Q: What does DFT-PBEsol give for LuTaSe4 in C2/c?
A: The isotropic aggregate VS is 1.973 km/s and the θD from the mean sound velocity is 230.0 K.

Task: estimate the DFT-PBEsol result for BeTe in P4_2/mnm.
Answer: isotropic aggregate VS 2.212 km/s and θD from the mean sound velocity 258.1 K

Q: What does Stillinger-Weber (force field) give for Hg8S6TeSe in Pm?
A: The isotropic aggregate VS is 1.666 km/s and the θD from the mean sound velocity is 187.1 K.

Task: estimate the DFT-PBEsol result for ScRhPtAu in Pmmm.
Answer: isotropic aggregate VS 2.515 km/s and θD from the mean sound velocity 334.7 K

Task: estimate the DFT-PBEsol result for MgAu2GeS2Se2 in C2.
Answer: isotropic aggregate VS 1.333 km/s and θD from the mean sound velocity 154.8 K

Q: What does PET-MAD-S 1.6 (machine-learned potential) give for Ti3VMo2Ru2N4 in C2?
A: The isotropic aggregate VS is 3.499 km/s and the θD from the mean sound velocity is 515.0 K.

Task: estimate the DFT-PBEsol result for ScTaO4 in Cmmm.
Answer: isotropic aggregate VS 3.759 km/s and θD from the mean sound velocity 549.0 K

Task: estimate the PET-OMAD-S (machine-learned potential) result for Mg4VPAs6 in Cm.
Answer: isotropic aggregate VS 1.745 km/s and θD from the mean sound velocity 202.5 K